Computed values

SOGGA11 predicts that Sn<sub>2</sub>Si<sub>3</sub> (tin silicide) (Imm2) has a density of states within about 0.4 eV of the Fermi level of 0.201 states/eV per atom. vdW-DF3-opt1 predicts that Zr8TaW (P-1) has a density of states within about 0.4 eV of the Fermi level of 1.393 states/eV per atom. HSE06 gives WInO<sub>4</sub> (tungsten indium oxide) (P2<sub>1</sub>/c) (-1.2% uniaxial strain along [100]) a density of states within about 0.4 eV of the Fermi level of 0.315 states/eV per atom, an energy relative to the unstrained cell of 0.815 meV/atom and a uniaxial stress, positive in tension of -1.813 GPa. PBEsol+SOC predicts that HfZn intermetallic (Pm-3m) has a density of states within about 0.4 eV of the Fermi level of 0.458 states/eV per atom. GAM gives δ-NiIn a density of states within about 0.4 eV of the Fermi level of 0.521 states/eV per atom. BLYP predicts that Rh<sub>10</sub>SnPb intermetallic (C2/m) has a density of states within about 0.4 eV of the Fermi level of 1.490 states/eV per atom. optB88-vdW gives CrFe<sub>2</sub>ScN (chromium iron scandium nitride) (P4/mmm) (on the lattice of MoFe2ScN) a density of states within about 0.4 eV of the Fermi level of 1.008 states/eV per atom, a spin polarisation near the Fermi level of -6.38 % and a largest spin moment on one atom of 1.583 μB. PBEsol predicts that AlB2-type MnB<sub>2</sub> (+2.25% shear strain between [0001] and [11-20]) has a density of states within about 0.4 eV of the Fermi level of 0.272 states/eV per atom, a highest zone-centre vibration of the computed cell of 902.3 cm⁻¹, an energy relative to the unstrained cell of 1.801 meV/atom and a shear stress of 3.460 GPa.